tetragonal FeNi7 intermetallic in P4/mmm, No. 123 | PBEsol | phonon-limited resistivity at 300 K along the best direction 2.02 μΩ cm | mean spin polarisation of a current that phonons alone scatter 90 % | size of the mean spin polarisation of a current that phonons alone scatter 90 % | largest spin polarisation along any direction of a current that phonons alone scatter 92 %
Mn5Co6Al in Cmmm | PBEsol | phonon-limited resistivity at 300 K along the best direction 25.79 μΩ cm
monoclinic zirconium carbide Zr6C5 in C2/m, No. 12 | r2SCAN | phonon-limited resistivity at 300 K along the best direction 17.58 μΩ cm
Hf2Se3 in Cc | PBEsol | phonon-limited resistivity at 300 K along the best direction 71.41 μΩ cm | ratio of the highest to the lowest resistivity by direction 7.03 | phonon-limited resistivity at 77 K by Ziman's formula 22.25 μΩ cm | rise of the phonon-limited resistivity with temperature at 300 K 0.343 % per K | Drude lifetime of the electrons at 300 K 4.5 fs | plasma energy in PBEsol 3.26 eV
tetragonal Sc2Mg2Ag intermetallic in I4/mmm, No. 139 | PBEsol | phonon-limited resistivity at 300 K along the best direction 29.95 μΩ cm | ratio of the highest to the lowest resistivity by direction 1.33 | phonon-limited resistivity at 77 K by Ziman's formula 6.37 μΩ cm | rise of the phonon-limited resistivity with temperature at 300 K 0.351 % per K | Drude lifetime of the electrons at 300 K 9.5 fs | plasma energy in PBEsol 3.98 eV
rhombohedral zirconium carbide Zr2C in R-3m, No. 166 | r2SCAN | phonon-limited resistivity at 300 K along the best direction 20.88 μΩ cm
orthorhombic Pd2Zn intermetallic in Pnma, No. 62, spin-orbit: if heavy | r2SCAN | phonon-limited resistivity at 300 K along the best direction 5.00 μΩ cm | ratio of the highest to the lowest resistivity by direction 1.67 | phonon-limited resistivity at 77 K by Ziman's formula in r2SCAN, with any correction for spin-orbit coupling 1.08 μΩ cm | rise of the phonon-limited resistivity with temperature at 300 K in r2SCAN, with any correction for spin-orbit coupling 0.353 % per K | Drude lifetime of the electrons at 300 K in r2SCAN, with any correction for spin-orbit coupling 38.2 fs | plasma energy in r2SCAN, with any correction for spin-orbit coupling 4.64 eV
tetragonal Ba2Zn intermetallic in I4/mmm, No. 139 | r2SCAN | phonon-limited resistivity at 300 K along the best direction 41.61 μΩ cm
Ti2CAs in P63/mmc | r2SCAN | phonon-limited resistivity at 300 K along the best direction 30.49 μΩ cm
cubic Mg3Ga intermetallic in Pm-3m, No. 221 | r2SCAN | phonon-limited resistivity at 300 K along the best direction 8.10 μΩ cm
rhombohedral barium platinum boride Ba3Pt7B2 in R-3m, No. 166 | PBEsol | phonon-limited resistivity at 300 K along the best direction 14.34 μΩ cm | ratio of the highest to the lowest resistivity by direction 2.61 | phonon-limited resistivity at 77 K by Ziman's formula 4.43 μΩ cm | rise of the phonon-limited resistivity with temperature at 300 K 0.374 % per K | Drude lifetime of the electrons at 300 K 22.1 fs | plasma energy in PBEsol 3.01 eV
orthorhombic strontium magnesium germanide Sr3Mg4Ge4 in Immm, No. 71 | PBEsol | phonon-limited resistivity at 300 K along the best direction 58.41 μΩ cm | ratio of the highest to the lowest resistivity by direction 5.33 | phonon-limited resistivity at 77 K by Ziman's formula 18.15 μΩ cm | rise of the phonon-limited resistivity with temperature at 300 K 0.356 % per K | Drude lifetime of the electrons at 300 K 18.0 fs | plasma energy in PBEsol 1.61 eV
Mg3Pt2Hg in P4/mmm | r2SCAN | phonon-limited resistivity at 300 K along the best direction 5.22 μΩ cm
tetragonal zirconium nitride Zr2N in P42/mnm, No. 136 | PBEsol | phonon-limited resistivity at 300 K along the best direction 14.03 μΩ cm | ratio of the highest to the lowest resistivity by direction 2.28 | phonon-limited resistivity at 77 K by Ziman's formula 2.25 μΩ cm | rise of the phonon-limited resistivity with temperature at 300 K 0.420 % per K | Drude lifetime of the electrons at 300 K 13.4 fs | plasma energy in PBEsol 4.04 eV
rhombohedral Fe3Co4Ga intermetallic in R-3m, No. 166 | PBEsol | phonon-limited resistivity at 300 K along the best direction 3.78 μΩ cm | mean spin polarisation of a current that phonons alone scatter 96 % | size of the mean spin polarisation of a current that phonons alone scatter 96 % | largest spin polarisation along any direction of a current that phonons alone scatter 98 %
hexagonal samarium niobium boride SmNbB4 in P6/mmm, No. 191 | r2SCAN | phonon-limited resistivity at 300 K along the best direction 6.99 μΩ cm
TiP-type ZrAs | r2SCAN | phonon-limited resistivity at 300 K along the best direction 32.29 μΩ cm
orthorhombic Tc2Fe3Al3 intermetallic in Immm, No. 71 | PBEsol | phonon-limited resistivity at 300 K along the best direction 52.01 μΩ cm
orthorhombic molybdenum aluminum silicide Mo3Al2Si4 in C222, No. 21 | r2SCAN | phonon-limited resistivity at 300 K along the best direction 34.51 μΩ cm | ratio of the highest to the lowest resistivity by direction 3.99 | phonon-limited resistivity at 77 K by Ziman's formula in r2SCAN 4.86 μΩ cm | rise of the phonon-limited resistivity with temperature at 300 K in r2SCAN 0.411 % per K | Drude lifetime of the electrons at 300 K in r2SCAN 13.9 fs | plasma energy in r2SCAN 2.43 eV
orthorhombic ordered TiGe1.5Si0.5 in Pmma, No. 51 | r2SCAN | phonon-limited resistivity at 300 K along the best direction 17.16 μΩ cm
orthorhombic NbCuAl intermetallic in Amm2, No. 38 | r2SCAN | phonon-limited resistivity at 300 K along the best direction 38.30 μΩ cm
Ni6Zn5Al in P2/m | PBEsol | phonon-limited resistivity at 300 K along the best direction 2.93 μΩ cm | ratio of the highest to the lowest resistivity by direction 2.03 | phonon-limited resistivity at 77 K by Ziman's formula 0.64 μΩ cm | rise of the phonon-limited resistivity with temperature at 300 K 0.367 % per K | Drude lifetime of the electrons at 300 K 29.4 fs | plasma energy in PBEsol 6.16 eV
hexagonal LiMgIn intermetallic in P63/mmc, No. 194 | r2SCAN | phonon-limited resistivity at 300 K along the best direction 13.68 μΩ cm
VB in Pnma, spin-orbit: if heavy | r2SCAN | phonon-limited resistivity at 300 K along the best direction 9.64 μΩ cm | ratio of the highest to the lowest resistivity by direction 1.46 | phonon-limited resistivity at 77 K by Ziman's formula in r2SCAN, with any correction for spin-orbit coupling 0.40 μΩ cm | rise of the phonon-limited resistivity with temperature at 300 K in r2SCAN, with any correction for spin-orbit coupling 0.497 % per K | Drude lifetime of the electrons at 300 K in r2SCAN, with any correction for spin-orbit coupling 33.1 fs | plasma energy in r2SCAN, with any correction for spin-orbit coupling 3.59 eV
monoclinic RhPt3Bi8 intermetallic in P2/m, No. 10 | PBEsol | phonon-limited resistivity at 300 K along the best direction 17.85 μΩ cm | ratio of the highest to the lowest resistivity by direction 1.37 | phonon-limited resistivity at 77 K by Ziman's formula 4.16 μΩ cm | rise of the phonon-limited resistivity with temperature at 300 K 0.344 % per K | Drude lifetime of the electrons at 300 K 14.1 fs | plasma energy in PBEsol 4.20 eV
Y5P4Se in Immm | r2SCAN | phonon-limited resistivity at 300 K along the best direction 14.55 μΩ cm
monoclinic dysprosium nickel boride DyNi2B2 in C2/c, No. 15 | r2SCAN | phonon-limited resistivity at 300 K along the best direction 33.50 μΩ cm
monoclinic scandium zirconium oxide Sc3ZrO in C2/m, No. 12, spin-orbit: if heavy | r2SCAN | phonon-limited resistivity at 300 K along the best direction 102.31 μΩ cm | ratio of the highest to the lowest resistivity by direction 2.08 | phonon-limited resistivity at 77 K by Ziman's formula in r2SCAN, with any correction for spin-orbit coupling 21.77 μΩ cm | rise of the phonon-limited resistivity with temperature at 300 K in r2SCAN, with any correction for spin-orbit coupling 0.369 % per K | Drude lifetime of the electrons at 300 K in r2SCAN, with any correction for spin-orbit coupling 7.5 fs | plasma energy in r2SCAN, with any correction for spin-orbit coupling 2.10 eV
orthorhombic K3In4Bi4 intermetallic in Immm, No. 71 | PBEsol | phonon-limited resistivity at 300 K along the best direction 48.41 μΩ cm | ratio of the highest to the lowest resistivity by direction 1.88 | phonon-limited resistivity at 77 K by Ziman's formula 14.65 μΩ cm | rise of the phonon-limited resistivity with temperature at 300 K 0.337 % per K | Drude lifetime of the electrons at 300 K 7.6 fs | plasma energy in PBEsol 3.23 eV
rhombohedral zirconium aluminum carbide Zr5Al2C3 in R-3m, No. 166 | PBEsol | phonon-limited resistivity at 300 K along the best direction 17.62 μΩ cm | ratio of the highest to the lowest resistivity by direction 7.56 | phonon-limited resistivity at 77 K by Ziman's formula 3.37 μΩ cm | rise of the phonon-limited resistivity with temperature at 300 K 0.391 % per K | Drude lifetime of the electrons at 300 K 16.9 fs | plasma energy in PBEsol 3.41 eV
SrPdCu in Pnma, spin-orbit: if heavy | r2SCAN | phonon-limited resistivity at 300 K along the best direction 10.78 μΩ cm | ratio of the highest to the lowest resistivity by direction 1.82 | phonon-limited resistivity at 77 K by Ziman's formula in r2SCAN, with any correction for spin-orbit coupling 2.50 μΩ cm | rise of the phonon-limited resistivity with temperature at 300 K in r2SCAN, with any correction for spin-orbit coupling 0.348 % per K | Drude lifetime of the electrons at 300 K in r2SCAN, with any correction for spin-orbit coupling 22.2 fs | plasma energy in r2SCAN, with any correction for spin-orbit coupling 4.15 eV
Sr2Zn7 in R-3m | r2SCAN | phonon-limited resistivity at 300 K along the best direction 35.10 μΩ cm